Computed values

With r2SCAN, we obtain for Ni2GaS3 [Cc, No. 9] a heat of formation of -0.57 eV atom⁻¹.

Calculations on CuTaF6 [R-3] with r2SCAN yield a heat of formation of -2.91 eV atom⁻¹.

When Li2O2 (P63/mmc) is measured, the formation enthalpy is -151.7 kcal/mol (298 K). Calculations on lithium peroxide (Li2O2) [Pnma, No. 62] with r2SCAN yield a heat of formation of -1.51 eV atom⁻¹.

Calculations on Ca3ZnON2 [P4/mmm] with r2SCAN yield a heat of formation of -1.53 eV atom⁻¹.

Calculations on SrNi2O4 [P2_1/m, No. 11] with r²SCAN+U yield a heat of formation of -1.63 eV atom⁻¹.

As measured, Si2Te3 (P-31c) has a formation enthalpy of -18.6 kcal/mol (298 K). Calculations on Si2Te3 [P-31m] with r²SCAN+rVV10 yield a heat of formation of 0.00 eV atom⁻¹.

With r²SCAN+rVV10, we obtain for Bi2WO4(TeO3)2 [C2/c] a heat of formation of -1.60 eV atom⁻¹.

Calculations on ordered Zr0.25Ti0.75N [Cmmm, No. 65] with r2SCAN yield a heat of formation of -1.89 eV atom⁻¹.

Calculations on BaSbO2Cl [Cmcm, No. 63] with r2SCAN yield a heat of formation of -2.33 eV atom⁻¹.

With r²SCAN+U, we obtain for MgNiO2 [R-3m, No. 166] a heat of formation of -2.14 eV atom⁻¹.

With r2SCAN, we obtain for U2OsC2 [I4/mmm, No. 139] a heat of formation of -0.29 eV atom⁻¹.

With r2SCAN, we obtain for Hf5BN4 [I4/m, No. 87] a heat of formation of -1.72 eV atom⁻¹.

With r2SCAN, we obtain for InGaSnO5 [P2/m, No. 10] a heat of formation of -1.92 eV atom⁻¹.

Calculations on BaFe2F7 [P-1, No. 2] with r²SCAN+U yield a heat of formation of -3.11 eV atom⁻¹.

With r2SCAN, we obtain for Cu2HgSiS4 [I-42m, No. 121] a heat of formation of -0.49 eV atom⁻¹.

Calculations on WTeSe [C2/m] with r²SCAN+rVV10 yield a heat of formation of -0.35 eV atom⁻¹.

With r2SCAN, we obtain for Pr2TiO5 [Pnma] a heat of formation of -3.59 eV atom⁻¹.

Calculations on Al4Sb2O9 [Pbam] with r2SCAN yield a heat of formation of -2.69 eV atom⁻¹.

Calculations on Ba3NpF10 [Cmcm] with r2SCAN yield a heat of formation of -4.16 eV atom⁻¹.

With r²SCAN+rVV10, we obtain for AgCdGaTe3 [Cm] a heat of formation of -0.35 eV atom⁻¹.

Calculations on Au3ScO6 [P-1, No. 2] with r2SCAN yield a heat of formation of -1.09 eV atom⁻¹.

Calculations on BaWF7 [P2_1/m, No. 11] with r²SCAN+U yield a heat of formation of -3.32 eV atom⁻¹.

With r2SCAN, we obtain for ThCu2P2 [P-3m1] a heat of formation of -0.88 eV atom⁻¹.

Calculations on Ba7In2Se6F8 [C2/m] with r2SCAN yield a heat of formation of -2.99 eV atom⁻¹.